Computed values

Co4Pt5Cu (P4/mmm)
functional: r2SCAN
softest optical mode frequency at q = 0 (negative if unstable): 44.12 cm-1

Pd3Au2Sn3 (R-3m)
functional: PBEsol
softest optical mode frequency at q = 0 (negative if unstable): -35.95 cm-1

CsCuSe (P6_3/mmc)
functional: PBEsol
softest optical mode frequency at q = 0 (negative if unstable): 45.74 cm-1
E_onset (α = 10 μm⁻¹): 1.887 eV
R(589 nm): 24.44 %
refractive index n (λ = 589 nm): 2.850
optical extinction coefficient at a wavelength of 589 nm: 0.514
refractive index n (λ = 193 nm): 2.010

TiCoAl2 (P4/mmm)
functional: MACE-MPA-0 (machine-learned potential)
softest optical mode frequency at q = 0 (negative if unstable): 172.4 cm-1

HfTi2N2 (Immm)
functional: PBEsol
softest optical mode frequency at q = 0 (negative if unstable): 159.0 cm-1

Nb3W4Mo (P4/mmm)
functional: PBEsol
softest optical mode frequency at q = 0 (negative if unstable): 65.29 cm-1
R(589 nm): 58.64 %
refractive index n (λ = 193 nm): 0.971
optical extinction coefficient at a wavelength of 193 nm: 3.152

rock-salt tantalum carbide, +1.6% biaxial (001) strain at constant perpendicular cell length
functional: PBEsol
softest optical mode frequency at q = 0 (negative if unstable): 508.7 cm-1

RuN3O3Cl (P63mc)
functional: rVV10
softest optical mode frequency at q = 0 (negative if unstable): 39.56 cm-1

Ru3Co5 (Cmmm)
functional: PET-OMat-S (machine-learned potential)
softest optical mode frequency at q = 0 (negative if unstable): 138.4 cm-1

Zr2PtPdGa2 (P-6m2)
functional: SevenNet-l3i5 (machine-learned potential)
softest optical mode frequency at q = 0 (negative if unstable): -34.43 cm-1

Cu3In2 (Fddd)
functional: SevenNet-l3i5 (machine-learned potential)
softest optical mode frequency at q = 0 (negative if unstable): -51.55 cm-1

Al2TeSe (P-6m2)
functional: HSE06+D3
softest optical mode frequency at q = 0 (negative if unstable): 13.41 cm-1